| crystal | symmetry | system | theory | remark | surface energy [J/m2] |
|---|---|---|---|---|---|
| SmAsTe | Pnma | (010)-oriented surface, film thickness 4.0 Å | DFT-PBEsol | - | 0.6 |
| Au₂Al | Fm3̄m | (110)-oriented surface, film thickness 8.5 Å | DFT-r2SCAN | - | 0.9 |
| V4GaGeC2 | P-6m2 | (11-20) surface, 5.9 Å film | DFT-r2SCAN | - | 2.6 |
| Si₂C | I4₁/amd | (110)-oriented surface, film thickness 8.0 Å | BLYP | doubtful: it includes the strain energy of another functional's geometry | 1.6 |
| Hf₅Zn | P4/mmm | (110)-oriented surface, film thickness 8.9 Å | r2SCAN-L | doubtful: it includes the strain energy of another functional's geometry | 1.8 |
| Ba₂SrGa | P4/mmm | (110)-oriented surface, film thickness 5.8 Å | DFT-HSE06 | doubtful: it includes the strain energy of another functional's geometry | 0.4 |
| HfTi₄N₄ | I4/m | (001)-oriented surface, film thickness 4.2 Å | rev-vdW-DF2 | doubtful: it includes the strain energy of another functional's geometry | 1.8 |
| Co₂Ag₃Cu | P3m1 | (112̄0)-oriented surface, film thickness 6.7 Å | EAM (force field) | - | 1.3 |
| RuRh₂Pt | I4̄m2 | (100)-oriented surface, film thickness 5.7 Å | DFT-PBEsol | - | 2.8 |
| TlHfS₂Cl | P2₁/m | (010)-oriented surface, film thickness 12.8 Å | DFT-HSE06 | - | 0.4 |
| AlBN2 | R3m | (11-20) surface, 5.7 Å film | PET-OMAD-S (machine-learned potential) | - | 0.9 |
| TaMnRuGa | F-43m | (110) surface, 4.3 Å film | DFT-PBEsol | - | 2.3 |
| Hf₂AlC MAX phase | - | (112̄0)-oriented surface, film thickness 8.1 Å | PET-OMAD-S (machine-learned potential) | - | 2.3 |
| Hf₂ZrO | Pnna | (100)-oriented surface, film thickness 8.3 Å | DFT-r2SCAN | - | 2.6 |
| Sc₄CoSb | C2/c | (110)-oriented surface, film thickness 12.8 Å | DFT-HSE06 | doubtful: it includes the strain energy of another functional's geometry | 0.9 |
| CoPt₂Ni | R3̄m | (112̄0)-oriented surface, film thickness 5.3 Å | PET-OMat-S (machine-learned potential) | - | 2.2 |
| Mg₂Zn₃SSe₄ | R3m | (112̄0)-oriented surface, film thickness 8.0 Å | r2SCAN+SOC | doubtful: it includes the strain energy of another functional's geometry | 0.4 |
| CoPdGe₂Si₂ | R3m | (112̄0)-oriented surface, film thickness 7.9 Å | vdW-DF-cx | doubtful: it includes the strain energy of another functional's geometry | 1.3 |
| VMoN2 | P-6m2 | (11-20) surface, 7.0 Å film | DFT-r2SCAN | - | 2.8 |
| Ti5WGe2Si2 | Cmmm | (100) surface, 5.3 Å film | DFT-PBEsol | - | 2.0 |
| RbNa₂Bi | Pmmn | (010)-oriented surface, film thickness 10.8 Å | DFT-HSE06 | - | 0.3 |
| FeAl | Imma | (001)-oriented surface, film thickness 4.1 Å | PET-OMat-S (machine-learned potential) | - | 1.6 |
| Zr₄CN₃ | P3̄m1 | (112̄0)-oriented surface, film thickness 4.8 Å | PET-OMat-S (machine-learned potential) | - | 2.2 |
| HoOF | R3̄m | (0001)-oriented surface, film thickness 6.3 Å | DFT-HSE06 | doubtful: it includes the strain energy of another functional's geometry | 1.0 |
| Mg3RhCu2 | P4/mmm | (110) surface, 11.1 Å film | HISS | doubtful: it includes the strain energy of another functional's geometry | 1.3 |
| Pb₂CdSnTe₄ | P4mm | (110)-oriented surface, film thickness 15.8 Å | DFT-r2SCAN | - | 0.2 |
| CaLa2O2 | I4/mmm | (101) surface, 12.0 Å film | MACE-MPA-0 (machine-learned potential) | - | 0.5 |
| Au4Zn | R-3m | (0001) surface, 11.4 Å film | r2SCAN+D4 | - | 1.0 |
| Mg₃RhGa₂ | Immm | (010)-oriented surface, film thickness 8.8 Å | PET-MAD-S 1.6 (machine-learned potential) | - | 1.1 |
| Co3CuAl4 | P4/mmm | (110) surface, 6.0 Å film | DFT (LDA) | doubtful: it includes the strain energy of another functional's geometry | 2.3 |
| YNiIn | P-62m | (10-10) surface, 19.1 Å film | DFT-PBEsol | - | 1.6 |
| SrAg₂Zn | R3̄m | (112̄0)-oriented surface, film thickness 9.1 Å | DFT-r2SCAN | - | 0.8 |